- CSi<sub>7</sub>Sn<sub>2</sub> (P1, triclinic), V<sub>Si</sub><sup>0</sup> (site 1 of 7), 30-atom cell, from the pure elements: GGA-PBEsol defect formation energy 1.5 eV
- ordered Rb0.5K0.5Br0.5I0.5 (R3m, rhombohedral), neutral Rb-on-K antisite, 28-atom cell, from the pure elements: GGA-PBEsol (remark: doubtful: it includes the strain energy of another functional's geometry) defect formation energy 0.0 eV
- ordered AlP<sub>0.5</sub>As<sub>0.5</sub> (R3m, rhombohedral), V<sub>As</sub><sup>0</sup>, under +4.5% of biaxial strain in the (0001) plane ({111} on the underlying cubic axes), 28-atom cell, from the pure elements: r2SCAN+D3(BJ) (remark: doubtful: it includes the strain energy of another functional's geometry) defect formation energy 5.0 eV
- Al<sub>3</sub>CuPt (P3m1, trigonal), Cu<sub>Al</sub><sup>0</sup> (next to 3 Cu and 3 Pt), 30-atom cell, from the pure elements: LDA (remark: doubtful: it includes the strain energy of another functional's geometry) defect formation energy 0.7 eV
- ordered In<sub>0.6</sub>Ga<sub>0.4</sub>As (Cm, monoclinic), Ga<sub>In</sub><sup>0</sup> (site 2 of 3), 30-atom cell, from the pure elements: r²SCAN defect formation energy -0.2 eV
- ordered W<sub>0.25</sub>Mo<sub>0.75</sub>S<sub>0.5</sub>Se<sub>1.5</sub> (Cm, monoclinic), V<sub>Se</sub><sup>0</sup> (site 5 of 6), 24-atom cell, from the pure elements: optB88-vdW (remark: doubtful: it includes the strain energy of another functional's geometry) defect formation energy 2.8 eV
- Be<sub>12</sub>Ti (C2/m, monoclinic), V<sub>Be</sub><sup>0</sup> (10-fold site), 26-atom cell, Be-rich: GGA-PBEsol defect formation energy 2.0 eV
- Ag<sub>2</sub>La (Fd-3m, cubic), Ag<sub>i</sub><sup>0</sup>, 24-atom cell, Ag-rich: PET-OMAD-S (machine-learned potential) defect formation energy 2.0 eV
- GeSi3O8 (Cmmm), neutral Ge-on-Si antisite (site 1 of 2), 24-atom cell, from the pure elements: GGA-PBE defect formation energy 3.3 eV
- ordered Ga<sub>0.875</sub>Al<sub>0.125</sub>P<sub>0.25</sub>As<sub>0.75</sub> (R3, rhombohedral), V<sub>As</sub><sup>0</sup> (next to 1 Al and 3 Ga), 32-atom cell, from the pure elements: GGA-PBE (remark: doubtful: it includes the strain energy of another functional's geometry) defect formation energy 1.8 eV
- Co<sub>2</sub>Ta (R-3m, rhombohedral), V<sub>Ta</sub><sup>0</sup>, under +1% of biaxial strain in the (111) plane, 24-atom cell, Co-rich: PET-OMat-S (machine-learned potential) defect formation energy 1.8 eV
- C<sub>3</sub>GeSi<sub>3</sub>Sn (P3m1, trigonal), V<sub>Ge</sub><sup>0</sup>, 32-atom cell, from the pure elements: PET-OMAD-S (machine-learned potential) defect formation energy -0.8 eV